## monoclinic Ga<sub>3</sub>NiZr<sub>2</sub> (space group Cm)
r²SCAN results
L* value: 74
a* coordinate in CIELAB color space: 0.00
b*: -1
chroma C*: 1

## orthorhombic W<sub>3</sub>Ta<sub>5</sub> (space group Cmmm)
r²SCAN results
L* value: 74
a* coordinate in CIELAB color space: 2
b*: -1
chroma C*: 2

## tetragonal Zn<sub>3</sub>Rh<sub>4</sub>Ti (space group P4/mmm)
r²SCAN results
L* value: 78
a* coordinate in CIELAB color space: 1
b*: -2
chroma C*: 2

## rhombohedral WV<sub>4</sub> (space group R-3m)
r²SCAN results
L* value: 79
a* coordinate in CIELAB color space: -1
b*: 1
chroma C*: 2